DFT results

* Ta2O5 (Pmmn): revPBE theoretical bandgap energy 2.31 eV; vs measured: Ta2O5 (phase not stated): band gap 4.0 eV (approximate)
* GeSi3 (R3m), +4.5% biaxial strain in the (0001) plane: GFN1-xTB (tight binding) theoretical bandgap energy 0.29 eV
* GaTlSeTe (P-6m2): HSE06 (remark: doubtful: the step to a band edge, which was taken from another method's bands, may not hold here) theoretical bandgap energy 0.00 eV
* ordered MgGe0.5Si0.5N2 (Pc), +1.2% uniaxial strain along [100]: PBE theoretical bandgap energy 3.48 eV
* Sn2C (tin carbide) (Imma): LDA theoretical bandgap energy 0.00 eV
* ordered Ta0.5Nb0.5N (Amm2): PBEsol theoretical bandgap energy 0.00 eV
* ordered AuCl0.5I0.5 (Amm2): revPBE theoretical bandgap energy 0.00 eV
* InHF2 (P4/mmm), on the lattice of ScHF2: r2SCAN theoretical bandgap energy 1.91 eV
* Li2KBN2 (I4/mmm), +1.5% biaxial strain in the (110) plane: WC theoretical bandgap energy 3.34 eV
* Na-Zn compound NaZn2 (Fd-3m), at 2.5 GPa: r2SCAN theoretical bandgap energy 0.00 eV
* Ir-Cu compound IrCu (R-3m), started as CuPt type: WC theoretical bandgap energy 0.00 eV
* cubic trilithium bismuthide, -2.25% uniaxial strain along [111], other dimensions held: LDA (VWN) theoretical bandgap energy 0.36 eV; vs measured: unstrained Li3Bi (Fm-3m): band gap 0.7 eV (thermal gap)
* Si3C2 (Imm2), at 15 GPa: PBE theoretical bandgap energy 0.00 eV
* ZnTe (P63mc), +0.5% uniaxial strain along [0001]: PBEsol theoretical bandgap energy 1.27 eV; vs measured: unstrained ZnTe (F-43m): band gap 2.28 eV (298 K)
* ordered PbHf0.5Ti0.5O3 (R3m), +1.5% biaxial strain in the (11-20) plane, other dimensions held: PBEsol theoretical bandgap energy 2.51 eV
* AgHF2 (R-3m), at 12 GPa: GW (G0W0 from PBE) theoretical bandgap energy 3.36 eV